Computed values

compound, symmetry, case, theory, remark, result
"germanium-doped tetragonal-phase Hf₀.₅Zr₀.₅O₂ (P42/nmc), doping level 6.25% of cation sites", -, "epitaxially strained to the (001) plane of the polar phase at 0% biaxial strain, in its own lowest-energy orientation, single Hf₁₅Zr₁₅Ge₂O₆₄ SQS", r²SCAN+rVV10, "the tetragonal cell is distorted, and is tetragonal only on average", effective coordination number (ECN) of Ge 4.0; average bond length lav of Ge 1.783 Å; effective coordination number (ECN) of Hf 6.1; average bond length lav of Hf 2.110 Å; effective coordination number (ECN) of Zr 6.5; average bond length lav of Zr 2.142 Å
self-trapped holes (a peroxide at charge +2) in amorphous InGaZnO4, -, "on atoms within a few Å of an O site at the top of the valence band, originally bonded to Zn at 1.91 Å, In at 2.04 Å, In at 2.10 Å", HSE06 hybrid DFT, "a learned potential made the glass; not checked against measurements, and a related check on crystals missed; a single hole may be bound too weakly; one site in one model", U_eff -0.56 eV
diamond-cubic Ge, Fd-3m, "Ga on Ge's site next to a vacancy of Ge, net spin 1 μB at charge -2 and 0 μB at charge -3", HISS, "from an extrapolated curve; such barriers missed their lab check, and real ones can be far lower", "classical hole-capture energy barrier from the crossing of the configuration-coordinate curves, initial charge -3 2.32 eV"
"TiN (100), bare", -, "reaction MoO2Cl2 → MoO2Cl2* (between the inhibitors) at a full inhibitor layer of aniline (bound by aniline → C6H6N* + ½ H2; 4.5 per nm²), 1.78 nm² surface unit cell, gas-phase pressure of 10 Pa", transition-state theory on optB88-vdW//r²SCAN+rVV10, "not checked against measurements; from a constrained structure, not a true saddle; the top may be a constrained point on the way into the layer; with estimated vibrations", log10 of the rate constant of the reverse reaction in s⁻¹ at 400 °C -9.2; log10 of the reaction probability at 400 °C -10.8
MgSiO₃ (amorphous), -, "reaction Si-O + H2O → Si-OH + H-O of one molecule with one Si-O bond, attack on the Si of one SiO4 unit, at a 1.71 Å bond selected for a low-lying product, leaving O shared by 2 Si and 1 Mg at 112° and 112° to that bond", r²SCAN+rVV10, "barely checked against measurements; a learned potential made the glass; other bonds change too; probably about 0.2 eV too low, to judge by coupled cluster on molecules; the search is unsure in glasses with a metal; counted from a lower form of the glass", E(TS) − E(free molecule) − E(empty glass) 1.94 eV
a shorted capacitor of tetragonal (P4mm) BaTiO3 (001) between Ir-ended IrAl(001) electrodes, -, "16 cation planes thick, ending in TiO2 below and BaO above, CsCl-type IrAl strained to fit the film, abrupt single-domain model, at the top electrode", spin-polarized r²SCAN+rVV10 on geometries relaxed without spin, "the same calculation in r2SCAN+rVV10 missed its lab check; the electrode is strained by up to 6.2%; carriers spilled into the film in r2SCAN+rVV10, so barriers and fields reflect a pinned band edge, not the interface; includes any change in the interface's bonding", change in electron barrier height on polarisation reversal (pointing away from the electrode minus towards it) -0.94 eV
intermediate of the gas-phase ligand exchange Ru(dmpd)2 + Al(CH3)3 → Ru(dmpd)(CH3) + Al(dmpd)(CH3)2, -, "singlet, with both the old and the new bonds; dmpd: 2,4-dimethylpentadienyl", PBE0-D3(BJ)//ωB97X-D3(BJ), not checked against measurements, H − H(separated reactants) at 298 K -27.9 kJ mol⁻¹
structural model 3 of the Si(001)/SiO₂ interface, -, "Si dangling bond (backed by three Si, a model of the Pb1 centre) near the interface, 1.0 Å into the Si from interface 1, total charge 0, reaction: Si-H → bare Si + H in a nearby bond", r2SCAN meta-GGA, one path at one site in one model; only H's modes are counted; the same calculation in HSE06 missed its lab check, "ZPE correction to the forward barrier (H) -0.065 eV; forward-barrier shift from zero-point motion with deuterium -0.046 eV; change in reverse barrier height due to zero-point energy, H case -0.050 eV; ΔZPE of the reverse barrier with deuterium -0.035 eV; ΔE_ZPE (reaction, H) -0.016 eV; ΔZPE of reaction for D -0.011 eV"
SiHCl* ⟶ SiH* + Cl* dissociation on the mixed Ru/Si-terminated (110) facet of RuSi (CsCl type), -, -, rev-vdW-DF2, not checked against measurements, reaction energy with each species adsorbed separately 0.54 eV
wurtzite GaN, P63mc, "B on Ga's site next to interstitial N, charge +1, spin 1, about Cs symmetry", HSE06 hybrid DFT, -, total spin-up minus spin-down population of the B atoms 0.06 electrons; total spin-up minus spin-down population of the Ga atoms 0.11 electrons; total spin-up minus spin-down population of the N atoms 1.83 electrons
monoclinic gallium sesquioxide, -, "As_O, 3-fold Ga-coordinated O site, mean distance 1.87 Å, total magnetic moment 0 μB for q = +1 and 1 μB for q = 0, metastable configuration for q = 0", HISS, one charge is never the lowest (negative U); the host also self-traps holes; such values missed their lab check, vertical emission energy for radiative capture of a hole by the defect in charge state 0 2.40 eV
clean Co(0001), -, "HfCl4 adsorbed on a full inhibitor layer of bis(dimethylamino)dimethylsilane (bound by SiMe2(NMe2)2 → SiC6H17N2* + ½ H2; 0.7 per nm²), 1.47 nm² surface unit cell", r²SCAN+rVV10, -, d_min(Hf_molecule–Co_surface) 2.39 Å; d_min(Cl_molecule–Co_surface) 2.44 Å; Hf height of the precursor above the pristine layer's top heavy atom -2.3 Å; net charge of the adsorbed molecule by Bader charge analysis -0.55 e
"hydroxylated α-Al2O3(0001), with 15.3 bridging OH per nm²", -, "band of the bend of OH bonded to two Al (mixed with the bend of OH bonded to two Al and Mo; the 2nd highest in wavenumber of 4 such; 5 modes per cell) at the reacting site after the step O-H* + O-MoF5* → (O)2MoF4* + HF (earlier: MoF6 binds at O-H and loses F as HF), 1.4 nm² cell", r²SCAN+rVV10, such values missed their lab check in r2SCAN+rVV10; the product may have lower forms, intensity-weighted mean harmonic frequency 929 1/cm; harmonic frequency with H replaced by D 734 1/cm
"gas-phase electron–SeO₂Br₂ collision process yielding the SeOBr₂⁺ fragment ion, a neutral O atom and 2 free electrons", -, -, CCSD(T)//ωB97X-D3(BJ), not checked against measurements, thermochemical threshold at 0 K 12.79 eV
pyrite copper ditelluride, -, r2SCAN lattice parameters and atomic positions, LAK, -, areal ballistic conductance for transport normal to the (001) plane 0.369 ×10¹⁵ S/m²; areal ballistic conductance for transport normal to the (110) plane 0.374 ×10¹⁵ S/m²; areal ballistic conductance for transport normal to the (111) plane 0.381 ×10¹⁵ S/m²
amorphous HfO2 with 6.7 OH per nm², -, "(2,4-dimethylpentadienyl)(ethylcyclopentadienyl)ruthenium adsorbed, 1.19 nm² cell", transition-state theory on rev-vdW-DF2//r²SCAN+rVV10, not checked against measurements; one patch of a glass that a learned potential made, Arrhenius E_des for intact molecular desorption at 250 °C 1.02 eV; decadic logarithm of the molecular desorption rate constant in s⁻¹ at 150 °C 5.8; decadic logarithm of the molecular desorption rate constant in s⁻¹ at 250 °C 8.2; decadic logarithm of the molecular desorption rate constant in s⁻¹ at 350 °C 9.7; decadic logarithm of the molecular desorption rate constant in s⁻¹ at 450 °C 10.8
oxygen–argon neutral-atom pair in isolation, -, "head-on impact, CM-frame energies, lowest electronic state obtained", scalar-relativistic ωB97M-V, not checked against measurements, closest-approach distance at 1000 eV 0.3438 Å; closest-approach distance at 3000 eV 0.2098 Å
the reaction MoF2* → MoF* + F* on Mo(110) precovered with 10.7 C per nm², -, 1.12 nm² cell, RPBE//rev-vdW-DF2, "the surface itself rearranges; the layer rearranges into a lower form than its reference; the layer has a lower arrangement that the search missed; the layer rearranges into a higher form than its reference, and a lower one may exist; may include a further rebuilding of the surface; the saddle is mainly another motion than the bond's breaking", reverse activation energy relative to the separately adsorbed products 0.22 eV
titanium–xenon neutral-atom pair in isolation, -, "head-on impact, CM-frame energies, lowest electronic state obtained", scalar-relativistic MP2, not checked against measurements, closest-approach distance at 1 eV 2.570 Å; closest-approach distance at 30 eV 1.496 Å; closest-approach distance at 100 eV 1.160 Å; closest-approach distance at 300 eV 0.879 Å; closest-approach distance at 1000 eV 0.616 Å; closest-approach distance at 3000 eV 0.4308 Å
"HfO₂ in the polar orthorhombic Pca2_1 structure with Gd replacing 6.25% and Si replacing 3.12% of the cations, charge-balanced by vacancies on 1.56% of the O sites", -, "0 GPa, Hf₂₉Gd₂SiO₆₃ quasirandom supercell, single configuration", r²SCAN+rVV10, not checked against measurements, a-axis length 5.243 Å; cell parameter b 5.042 Å; lattice constant c 5.072 Å
clean (001) surface of C54-TiSi₂, -, "reaction Hf(OiPr)4 → Hf(OiPr)3* + OiPr* (with further changes of bonds; Hf(OiPr)4 = tetraisopropoxohafnium), 1.57 nm² surface unit cell", r²SCAN+rVV10, this method missed its lab check on barriers; a higher saddle may lie on the way; a lower path may exist; other bonds change too; the slab has a lower form, saddle-point energy relative to the isolated reactants -3.35 eV
"near-interfacial V_O in an amorphous Al₂O₃/InGaZn₄O₇ bilayer, both layers amorphous", -, "d = 2.1 Å from interface 2 into a-Al₂O₃, local coordination 3 × Al", HISS, one site in one model; a nearby site is lower; a lower state of another sort isn't counted; not converged with the cell's size; a lower structure may be missing; the same calculation in HSE06 missed its lab check, effective correlation energy U_eff at charge state +1 -1.26 eV
a-SiO₂ (4.1 OH/nm²), -, "inhibitor layer of phenol (bound by phenol + OH* → C6H5O* + H2O), 1.45 nm² surface unit cell", HSE06-D3(BJ)//r²SCAN+rVV10, r2SCAN+rVV10 missed its lab check on layers' densities and losses; one patch of a glass that a learned potential made; the slab has a lower form; this layer may not form, "saturation packing density, limited by available sites or by a loss of over 0.7 eV in energy gain relative to the first molecule 4.1 molecules per nm²"
gas-phase dissociative electron attachment e⁻ + TeMe(vinyl) → TeMe⁻ + C2H3, -, -, ωB97M-V//ωB97X-D3(BJ), not checked against measurements, thermochemical threshold at 0 K 0.97 eV
OH⁻ + Sc DEA channel of gaseous Sc(OH), -, -, CCSD(T)//ωB97X-D3(BJ), not checked against measurements, thermochemical threshold at 0 K 3.33 eV
the reaction CH3NH* → CH2NH* + H* on Si-terminated TaSi2(10-12), -, -, harmonic transition-state theory on RPBE//rev-vdW-DF2, the surface itself rearranges, log10 of the reverse reaction rate per site in s⁻¹ at unit coverages and 300 °C 4.1
5-layer stack of BN in Ab Ca Ab Ba Ab stacking, -, "sites labeled bottom to top, uppercase for anions and lowercase for cations", HSE06 on r²SCAN+rVV10 geometries, not checked against measurements, calculated bandgap energy 5.52 eV
gaseous AlH2(NiPr2), -, name: (diisopropylamido)dihydridoaluminium, binary-encounter-Bethe (BEB) theory on Hartree-Fock orbitals with an ωB97M-V threshold, not checked against measurements, maximum total ionisation cross section by electron impact 21.6 Å²; electron kinetic energy at the ionisation cross-section peak (E_peak) 73 eV
clean W(110), -, "(dimethylamino)dimethyl(octyl)silane adsorbed, 1.48 nm² surface unit cell", r²SCAN+rVV10, crowded by its periodic images, "change in surface dipole moment per simulation cell upon adsorption (positive when its positive end faces outward) 1.18 e Å; work function change upon adsorption -1.43 eV; zero-point vibrational energy correction to E_ads -0.08 eV; entropy change upon adsorption within the harmonic approximation, T = 250 °C, p = 1 bar -260 J/(mol K)"
moly disilicide, I4/mmm, "free-standing 0.68 nm thick (110) film, 3 atomic planes, ordered array of 5.6 N adatoms per nm² on the upper surface, at 300 K, current flow in the [11̄0] direction", r2SCAN meta-GGA, not checked against measurements, Sharvin conductance per unit width with EF shifted by -0.2 eV 3.93 G₀/nm; Sharvin conductance per unit width with EF shifted by -0.1 eV 3.62 G₀/nm; Sharvin conductance per unit width with EF shifted by +0.1 eV 2.95 G₀/nm; Sharvin conductance per unit width with EF shifted by +0.2 eV 2.51 G₀/nm
gaseous Cu(acac)(NH3), -, acac: acetylacetonato, PBE0-D3(BJ), -, "magnitude of the dipole moment 3.82 D; HOMO eigenvalue -5.03 eV; calculated HOMO/LUMO gap, ΔEH-L 4.25 eV; zero-point correction 396.7 kJ mol⁻¹; standard molar entropy S°_m(298 K) 454 J/(mol K); harmonic wavenumber of the most intense infrared absorption 1662 1/cm"
gaseous CClBrI, -, name: bromochloroiodomethyl radical, ωB97M-V//ωB97X-D3(BJ), not checked against measurements, first vertical ionization energy 7.97 eV; vertical electron affinity (VEA) 1.09 eV; adiabatic electron affinity 2.23 eV; vertical detachment energy of the anion 3.17 eV